Calculated properties

Compound  Space group  System  Method  Remark  Result
cubic VPt3  Pm-3m, cubic  +2% uniaxial strain parallel to [111]  LAK  doubtful  Fermi velocity averaged over the Fermi surface 3.141 10⁵ m/s
monoclinic PtAu3  C2/m, monoclinic  ε_biax = +2.4% in the (001) plane  HSE06 hybrid DFT  -  Fermi velocity averaged over the Fermi surface 10.02 10⁵ m/s; strain energy 5.552 meV/atom; mean in-plane stress (negative in compression) 2.240 GPa
AgGe  Cmcm  -  DFT-LDA  doubtful  Fermi velocity averaged over the Fermi surface 8.947 10⁵ m/s
MgCuIn  I4mm  -  DFT-LDA  doubtful  Fermi velocity averaged over the Fermi surface 9.578 10⁵ m/s
tetragonal VPd  P4/nmm, tetragonal  -  MS-PBEl  doubtful  Fermi velocity averaged over the Fermi surface 2.613 10⁵ m/s
cubic Hf2NiIr  Fm-3m, cubic  -  HSE06 hybrid DFT  doubtful  Fermi velocity averaged over the Fermi surface 5.103 10⁵ m/s
cubic Ti3In  Pm-3m, cubic  -  r²SCAN+rVV10  doubtful  Fermi velocity averaged over the Fermi surface 2.041 10⁵ m/s
hexagonal CaCuB  P-6m2, hexagonal  -  DFT (PBEsol)  doubtful  Fermi velocity averaged over the Fermi surface 4.724 10⁵ m/s; ρ0 × λ (∥ c) 16.72 10⁻¹⁶ Ω m²